Simulation summary

compound, space group, system, method, remark, result, experiment
Na3Sr3Sb2Bi, P-62m, "(10-10) surface, 14.2 Å film", HSEsol+SOC, -, calculated min. direct gap 0.616 eV, -
Y₆CSe₅(010) surface, C2/m, 17.8 Å thick film, DFT-PBEsol, -, density of states within about 0.2 eV of the Fermi energy 0.523 states/eV per atom, -
gold(101̄1) surface, Fm3̄m, 12.1 Å thick film, DFT-PBEsol, -, E_surf 1.01 J/m2, "Au (fcc, Fm-3m): mean surface energy 1.4 J/m² (solid surface tension)"
Al₂Cu₂Co₂TiHf, P4̄m2, "neutral Al vacancy defect (14-fold site), 32-atom host supercell, chemical potentials taken from the elemental phases", DFT-PBEsol, -, defect formation enthalpy ΔH_f 3.31 eV, -
ZrIrGa5, P4/mmm, "Ge substituting for Ga (12-fold site), 1 in 20", DFT-r2SCAN, -, substitutional energy 0.64 eV, -
Pb6Cd2SeTe7, Pm, -, DFT-r2SCAN, -, cell length a 11.04 Å; cell parameter along the b axis 4.506 Å; cell length c 11.06 Å, -
Zn₈V, I4/mmm, -, DFT-PBEsol, -, net magnetic moment μ 0.11 μB per atom, -
AuRh₂Hf₂(100) surface, P4/mbm, 11.0 Å thick film, DFT-HSE06, doubtful, density of states within about 0.2 eV of the Fermi energy 0.408 states/eV per atom, -
trigermanium tetranitride, -, "(0001)-oriented slab, t ≈ 8 Å, outermost N atoms replaced with As", MS2, -, E_vac − E_VBM 5.75 eV, -
Ag₅Pt(101̄0) surface, P6̄2m, 17.0 Å thick film, DFT-PBEsol, -, E_vac − E_F 4.33 eV, -
Ag₅F₃Br₂(100) surface, C2/m, 10.3 Å thick film, HSEsol+SOC, -, calculated E_gap 1.40 eV, -
NbPdZn2, P4/mmm, "(110) surface, 4.1 Å film", DFT-PBEsol, -, E_vac − E_F 4.47 eV, -
LuSi₂NbO₈, I4̄, "neutral Lu vacancy defect, 60-atom host supercell, chemical potentials taken from the elemental phases", DFT-PBEsol, -, defect formation enthalpy ΔH_f 14.60 eV, -
Pd5Ge, C2/m, "(110) surface, 13.3 Å film", DFT-r2SCAN, -, E_vac − E_F 5.00 eV, -
Ca₄Sr₄Si₃Ge, I4mm, -, optPBE-vdW, -, cell volume per atom 31.4 A^3/atom, -
Ni₂YCaAs₂, P6₃/mmc, "neutral Ca antisite on the As site, 36-atom host supercell, chemical potentials taken from the elemental phases", DFT-HSE06, doubtful: it includes the strain energy of another functional's geometry, defect formation enthalpy ΔH_f 4.57 eV, -
MgBaO₂, P3₁21, -, DFT (LDA), -, cell volume per atom 16.3 A^3/atom, -
Ag₂AuPt(112̄0) surface, R3̄m, 8.4 Å thick film, PET-OMat-S (machine-learned potential), -, E_surf 1.10 J/m2, -
Lu2Sn2O7, Fd-3m, "Ca substituting for Lu, 1 in 8", DFT-HSE06, "doubtful: the moment doesn't fit the electron count, so bands are partly filled on this k-mesh", calculated largest energy gap near the Fermi level 4.281 eV; calculated HOMO-LUMO gap 0.000 eV; net spin magnetisation per cell 0.752 Bohr magnetons; maximum spin magnetic moment on a single atom 0.081 Bohr magnetons, -
Pb₃BaO₄, Pm, -, vdW-DF-C09, -, directionally averaged hole effective mass (harmonic mean) 0.965 mₑ, -
MoNbSeTe₃, P3m1, "neutral Mo antisite on the Se site, 24-atom simulation cell", DFT-PBEsol, -, density of states within about 0.4 eV of the Fermi energy 0.263 states/eV per atom; net spin magnetisation per cell 0.000 Bohr magnetons; maximum spin magnetic moment on a single atom 0.000 Bohr magnetons, -
palladium monosulfide(112̄0) surface, P6₃/mmc, 7.2 Å thick film, DFT-r2SCAN, -, density of states within about 0.2 eV of the Fermi energy 0.528 states/eV per atom, -
PtY₃Mg₃Si₂(101̄0) surface, P6̄2m, 18.6 Å thick film, SCAN+rVV10, -, density of states within about 0.2 eV of the Fermi energy 0.407 states/eV per atom, -
Sc2InAlN4, P4/mmm, "neutral Sc-on-Al antisite, 32-atom cell", r2SCAN+rVV10, -, calculated largest energy gap near the Fermi level 1.145 eV; calculated HOMO-LUMO gap 1.145 eV, -